We ran r²SCAN on Y2Ni3CuAs4 [P-4m2] and found that its formation enthalpy is -0.80 eV/atom. We ran r²SCAN on Ta2MnRh9 [P4/mmm] and found that its formation enthalpy is -0.50 eV/atom. When GaNi14Ti [P4/mmm, no. 123] is calculated with r²SCAN, the formation enthalpy is -0.15 eV/atom. When Ta2Ru5B2P [P4/mbm] is calculated with r²SCAN, the formation enthalpy is -0.62 eV/atom. We ran r²SCAN on Na2Pa2O5Cl2 [I4/mmm] and found that its formation enthalpy is -3.10 eV/atom. When Li2Al2Si3O10·2H2O [Fdd2, no. 43] is calculated with r²SCAN, the formation enthalpy is -2.50 eV/atom. We ran r2SCAN+rVV10 on C4H2P2OCl4 [P-421m, no. 113] and found that its formation enthalpy is -0.36 eV/atom. We ran r2SCAN+U on MnZn3O4 [Pmn21, no. 31] and found that its formation enthalpy is -1.76 eV/atom. We ran r²SCAN on Zn3Au4Ca2 [Cmce, no. 64] and found that its formation enthalpy is -0.58 eV/atom. We ran r2SCAN+rVV10 on Zr3Te2S4 [P3m1, no. 156] and found that its formation enthalpy is -1.54 eV/atom. When CuInSnSe4 [I-4] is calculated with r2SCAN+rVV10, the formation enthalpy is -0.48 eV/atom. We ran r²SCAN on Cu12Ge3Si [P4/mmm] and found that its formation enthalpy is 0.02 eV/atom. When Zn2Pt4ZrMg [P4/mmm, no. 123] is calculated with r²SCAN, the formation enthalpy is -0.84 eV/atom. When GaYLa2 [Cmcm, no. 63] is calculated with r²SCAN, the formation enthalpy is -0.32 eV/atom. When AlPd2Mg [P4/mmm, no. 123] is calculated with r²SCAN, the formation enthalpy is -0.84 eV/atom. When BaEr2Se4 [Pnma] is calculated with r2SCAN+rVV10, the formation enthalpy is -2.32 eV/atom.